## Ni2Te3 (R-3m)
r2SCAN+rVV10 results
R(450 nm): 54 %
R(550 nm): 62 %
R(633 nm): 66 %
R(650 nm): 67 %

## CaHg₃ (P6₃/mmc, no. 194)
r2SCAN results
R(450 nm): 69 %
R(550 nm): 68 %
R(633 nm): 62 %
R(650 nm): 60 %

## Ti4CoNiP2 (Pm)
r2SCAN results
R(450 nm): 50 %
R(550 nm): 50 %
R(633 nm): 50 %
R(650 nm): 51 %

## Nb₂Cr₃Ga (R3̄m, no. 166)
r2SCAN results
R(450 nm): 56 %
R(550 nm): 62 %
R(633 nm): 60 %
R(650 nm): 60 %

## Ba4IrSe (C2/m)
r2SCAN+rVV10 results
R(450 nm): 24 %
R(550 nm): 22 %
R(633 nm): 25 %
R(650 nm): 26 %

## Ca3Pd6Bi5 (Immm)
r2SCAN results
R(450 nm): 44 %
R(550 nm): 43 %
R(633 nm): 54 %
R(650 nm): 56 %

## Ca₂SnBi₅ (Cmmm, no. 65)
r2SCAN+rVV10 results
R(450 nm): 71 %
R(550 nm): 75 %
R(633 nm): 81 %
R(650 nm): 81 %

## Cu₂TiS₄ (Imma, no. 74)
r2SCAN results
R(450 nm): 32 %
R(550 nm): 43 %
R(633 nm): 47 %
R(650 nm): 46 %